clean InP (110), reaction Bi (adatom) + P (top layer) → Bi (top layer) + P (adatom) (incorporation of an adatom), 1.47 nm² cell; RPBE//r2SCAN+rVV10 (remark: not checked against measurements); incorporation energy ΔE (exothermic negative): 0.49 eV